Calculated properties

r2SCAN+U gives LaMnO4 (No. 14) a root-mean-square displacement of lanthanum atoms along a at 298 K of 0.080 Å, an rms displacement of La along the b axis at 298 K of 0.078 Å, a u_rms,∥c(La, 298 K) of 0.079 Å, a root-mean-square displacement of manganese atoms along a at 298 K of 0.069 Å, an rms displacement of Mn along the b axis at 298 K of 0.076 Å and a u_rms,∥c(Mn, 298 K) of 0.077 Å. r²SCAN gives Na3Sr2TaO6 (No. 12) a root-mean-square displacement of tantalum atoms along a at 298 K of 0.061 Å, an rms displacement of Ta along the b axis at 298 K of 0.063 Å, a u_rms,∥c(Ta, 298 K) of 0.071 Å, a root-mean-square displacement of oxygen atoms along a at 298 K of 0.082 Å, an rms displacement of O along the b axis at 298 K of 0.084 Å and a u_rms,∥c(O, 298 K) of 0.086 Å. r²SCAN gives ordered CoGa0.2Al0.8 (No. 123) a u_rms,∥c(Co, 298 K) of 0.058 Å, a 298 K rms displacement ⟨u_⊥c²⟩^(1/2) of cobalt atoms of 0.059 Å, a u_rms,∥c(Ga, 298 K) of 0.060 Å, a 298 K rms displacement ⟨u_⊥c²⟩^(1/2) of gallium atoms of 0.061 Å, a u_rms,∥c(Al, 298 K) of 0.061 Å and a 298 K rms displacement ⟨u_⊥c²⟩^(1/2) of aluminum atoms of 0.062 Å. r2SCAN+rVV10 predicts that K3NdAs2S8 (No. 15) has a root-mean-square displacement of potassium atoms along a at 298 K of 0.179 Å, an rms displacement of K along the b axis at 298 K of 0.302 Å, a u_rms,∥c(K, 298 K) of 0.153 Å, a root-mean-square displacement of neodymium atoms along a at 298 K of 0.118 Å, an rms displacement of Nd along the b axis at 298 K of 0.122 Å and a u_rms,∥c(Nd, 298 K) of 0.121 Å. r2SCAN+rVV10 gives BiSbS3 (No. 62) a root-mean-square displacement of bismuth atoms along a at 298 K of 0.129 Å, an rms displacement of Bi along the b axis at 298 K of 0.100 Å, a u_rms,∥c(Bi, 298 K) of 0.123 Å, a root-mean-square displacement of antimony atoms along a at 298 K of 0.113 Å, an rms displacement of Sb along the b axis at 298 K of 0.140 Å and a u_rms,∥c(Sb, 298 K) of 0.131 Å. r²SCAN gives chalcopyrite ZnSnP2 (I-42d) a u_rms,∥c(Zn, 298 K) of 0.100 Å, a 298 K rms displacement ⟨u_⊥c²⟩^(1/2) of zinc atoms of 0.100 Å, a u_rms,∥c(Sn, 298 K) of 0.086 Å, a 298 K rms displacement ⟨u_⊥c²⟩^(1/2) of tin atoms of 0.087 Å, a u_rms,∥c(P, 298 K) of 0.087 Å and a 298 K rms displacement ⟨u_⊥c²⟩^(1/2) of phosphorus atoms of 0.087 Å. r2SCAN+rVV10 gives ordered Sr0.25Ca0.75Se (No. 65) a root-mean-square displacement of selenium atoms along a at 298 K of 0.091 Å, an rms displacement of Se along the b axis at 298 K of 0.091 Å and a u_rms,∥c(Se, 298 K) of 0.091 Å. r²SCAN gives alpha-Tb2S3 a root-mean-square displacement of terbium atoms along a at 298 K of 0.085 Å, an rms displacement of Tb along the b axis at 298 K of 0.072 Å, a u_rms,∥c(Tb, 298 K) of 0.084 Å, a root-mean-square displacement of sulfur atoms along a at 298 K of 0.084 Å, an rms displacement of S along the b axis at 298 K of 0.081 Å and a u_rms,∥c(S, 298 K) of 0.083 Å. r2SCAN+U predicts that V2(SO4)3 (No. 15) has a root-mean-square displacement of vanadium atoms along a at 298 K of 0.066 Å, an rms displacement of V along the b axis at 298 K of 0.079 Å, a u_rms,∥c(V, 298 K) of 0.072 Å, a root-mean-square displacement of sulfur atoms along a at 298 K of 0.075 Å, an rms displacement of S along the b axis at 298 K of 0.079 Å and a u_rms,∥c(S, 298 K) of 0.070 Å. r2SCAN+U gives Sr2YFe3O8 (No. 123) a u_rms,∥c(O, 298 K) of 0.097 Å and a 298 K rms displacement ⟨u_⊥c²⟩^(1/2) of oxygen atoms of 0.085 Å. r²SCAN gives X1-La2SiO5 a root-mean-square displacement of oxygen atoms along a at 298 K of 0.092 Å, an rms displacement of O along the b axis at 298 K of 0.098 Å and a u_rms,∥c(O, 298 K) of 0.090 Å. r2SCAN+U predicts that Ca2TaWO6 (No. 146) has a u_rms,∥c(Ca, 298 K) of 0.113 Å, a 298 K rms displacement ⟨u_⊥c²⟩^(1/2) of calcium atoms of 0.083 Å, a u_rms,∥c(Ta, 298 K) of 0.059 Å, a 298 K rms displacement ⟨u_⊥c²⟩^(1/2) of tantalum atoms of 0.055 Å, a u_rms,∥c(W, 298 K) of 0.056 Å and a 298 K rms displacement ⟨u_⊥c²⟩^(1/2) of tungsten atoms of 0.054 Å. r²SCAN gives Ba5Gd8Zn4O21 (No. 87) a u_rms,∥c(O, 298 K) of 0.089 Å and a 298 K rms displacement ⟨u_⊥c²⟩^(1/2) of oxygen atoms of 0.088 Å. r²SCAN predicts that Ag3Mg2PtO6 (C2/m) has a root-mean-square displacement of platinum atoms along a at 298 K of 0.061 Å, an rms displacement of Pt along the b axis at 298 K of 0.060 Å, a u_rms,∥c(Pt, 298 K) of 0.057 Å, a root-mean-square displacement of oxygen atoms along a at 298 K of 0.081 Å, an rms displacement of O along the b axis at 298 K of 0.080 Å and a u_rms,∥c(O, 298 K) of 0.072 Å. r²SCAN predicts that Mg3N2 (No. 167) has a u_rms,∥c(Mg, 298 K) of 0.074 Å, a 298 K rms displacement ⟨u_⊥c²⟩^(1/2) of magnesium atoms of 0.071 Å, a u_rms,∥c(N, 298 K) of 0.072 Å and a 298 K rms displacement ⟨u_⊥c²⟩^(1/2) of nitrogen atoms of 0.067 Å. r2SCAN+rVV10 predicts that Lu2Se3 (Fddd) has a root-mean-square displacement of lutetium atoms along a at 298 K of 0.092 Å, an rms displacement of Lu along the b axis at 298 K of 0.088 Å, a u_rms,∥c(Lu, 298 K) of 0.087 Å, a root-mean-square displacement of selenium atoms along a at 298 K of 0.090 Å, an rms displacement of Se along the b axis at 298 K of 0.088 Å and a u_rms,∥c(Se, 298 K) of 0.090 Å. r2SCAN+rVV10 predicts that HgO2 (No. 12) has a root-mean-square displacement of mercury atoms along a at 298 K of 0.149 Å, an rms displacement of Hg along the b axis at 298 K of 0.137 Å, a u_rms,∥c(Hg, 298 K) of 0.141 Å, a root-mean-square displacement of oxygen atoms along a at 298 K of 0.145 Å, an rms displacement of O along the b axis at 298 K of 0.187 Å and a u_rms,∥c(O, 298 K) of 0.137 Å. r²SCAN gives TlClO4 (Pnma) a root-mean-square displacement of oxygen atoms along a at 298 K of 0.225 Å, an rms displacement of O along the b axis at 298 K of 0.230 Å and a u_rms,∥c(O, 298 K) of 0.224 Å. r2SCAN+rVV10 gives Tl3AsS4 fangite a root-mean-square displacement of thallium atoms along a at 298 K of 0.168 Å, an rms displacement of Tl along the b axis at 298 K of 0.201 Å, a u_rms,∥c(Tl, 298 K) of 0.175 Å, a root-mean-square displacement of arsenic atoms along a at 298 K of 0.119 Å, an rms displacement of As along the b axis at 298 K of 0.146 Å and a u_rms,∥c(As, 298 K) of 0.126 Å. r²SCAN predicts that ScBe5 (No. 191) has a u_rms,∥c(Sc, 298 K) of 0.072 Å, a 298 K rms displacement ⟨u_⊥c²⟩^(1/2) of scandium atoms of 0.065 Å, a u_rms,∥c(Be, 298 K) of 0.071 Å and a 298 K rms displacement ⟨u_⊥c²⟩^(1/2) of beryllium atoms of 0.080 Å. r2SCAN+U predicts that SrMn(SO4)2 (No. 148) has a u_rms,∥c(O, 298 K) of 0.115 Å and a 298 K rms displacement ⟨u_⊥c²⟩^(1/2) of oxygen atoms of 0.104 Å. r²SCAN gives GdY3V4O16 (No. 21) a root-mean-square displacement of gadolinium atoms along a at 298 K of 0.063 Å, an rms displacement of Gd along the b axis at 298 K of 0.070 Å, a u_rms,∥c(Gd, 298 K) of 0.070 Å, a root-mean-square displacement of yttrium atoms along a at 298 K of 0.066 Å, an rms displacement of Y along the b axis at 298 K of 0.071 Å and a u_rms,∥c(Y, 298 K) of 0.071 Å. r²SCAN predicts that LaZn3N3 (No. 194) has a u_rms,∥c(La, 298 K) of 0.088 Å, a 298 K rms displacement ⟨u_⊥c²⟩^(1/2) of lanthanum atoms of 0.061 Å, a u_rms,∥c(Zn, 298 K) of 0.085 Å, a 298 K rms displacement ⟨u_⊥c²⟩^(1/2) of zinc atoms of 0.095 Å, a u_rms,∥c(N, 298 K) of 0.076 Å and a 298 K rms displacement ⟨u_⊥c²⟩^(1/2) of nitrogen atoms of 0.075 Å. r2SCAN+U gives Mn2(AsO4)(OH) (No. 58) a root-mean-square displacement of arsenic atoms along a at 298 K of 0.082 Å, an rms displacement of As along the b axis at 298 K of 0.071 Å, a u_rms,∥c(As, 298 K) of 0.082 Å, a root-mean-square displacement of oxygen atoms along a at 298 K of 0.108 Å, an rms displacement of O along the b axis at 298 K of 0.103 Å and a u_rms,∥c(O, 298 K) of 0.116 Å. r²SCAN predicts that ZrPO4 (No. 8) has a root-mean-square displacement of zirconium atoms along a at 298 K of 0.060 Å, an rms displacement of Zr along the b axis at 298 K of 0.063 Å, a u_rms,∥c(Zr, 298 K) of 0.090 Å, a root-mean-square displacement of phosphorus atoms along a at 298 K of 0.067 Å, an rms displacement of P along the b axis at 298 K of 0.069 Å and a u_rms,∥c(P, 298 K) of 0.082 Å. r²SCAN predicts that La2MnO2Se2 (No. 36) has a root-mean-square displacement of oxygen atoms along a at 298 K of 0.082 Å, an rms displacement of O along the b axis at 298 K of 0.092 Å, a u_rms,∥c(O, 298 K) of 0.086 Å, a root-mean-square displacement of selenium atoms along a at 298 K of 0.099 Å, an rms displacement of Se along the b axis at 298 K of 0.096 Å and a u_rms,∥c(Se, 298 K) of 0.104 Å. r2SCAN+U gives MnP2O6 (No. 15) a root-mean-square displacement of oxygen atoms along a at 298 K of 0.095 Å, an rms displacement of O along the b axis at 298 K of 0.116 Å and a u_rms,∥c(O, 298 K) of 0.098 Å. r2SCAN+U gives Y2MnF8 (No. 12) a root-mean-square displacement of fluorine atoms along a at 298 K of 0.104 Å, an rms displacement of F along the b axis at 298 K of 0.090 Å and a u_rms,∥c(F, 298 K) of 0.098 Å. r²SCAN gives Ge3N4 (P31c) a u_rms,∥c(Ge, 298 K) of 0.054 Å, a 298 K rms displacement ⟨u_⊥c²⟩^(1/2) of germanium atoms of 0.055 Å, a u_rms,∥c(N, 298 K) of 0.070 Å and a 298 K rms displacement ⟨u_⊥c²⟩^(1/2) of nitrogen atoms of 0.072 Å. r2SCAN+rVV10 gives PdSe6Br2 (No. 2) a root-mean-square displacement of palladium atoms along a at 298 K of 0.150 Å, an rms displacement of Pd along the b axis at 298 K of 0.126 Å, a u_rms,∥c(Pd, 298 K) of 0.126 Å, a root-mean-square displacement of selenium atoms along a at 298 K of 0.172 Å, an rms displacement of Se along the b axis at 298 K of 0.138 Å and a u_rms,∥c(Se, 298 K) of 0.133 Å. r2SCAN+rVV10 predicts that Ba2MgSb2 (No. 72) has a root-mean-square displacement of antimony atoms along a at 298 K of 0.125 Å, an rms displacement of Sb along the b axis at 298 K of 0.114 Å and a u_rms,∥c(Sb, 298 K) of 0.107 Å. r²SCAN gives monoclinic BaCO3 (No. 11) a root-mean-square displacement of barium atoms along a at 298 K of 0.098 Å, an rms displacement of Ba along the b axis at 298 K of 0.095 Å, a u_rms,∥c(Ba, 298 K) of 0.104 Å, a root-mean-square displacement of carbon atoms along a at 298 K of 0.101 Å, an rms displacement of C along the b axis at 298 K of 0.097 Å and a u_rms,∥c(C, 298 K) of 0.109 Å.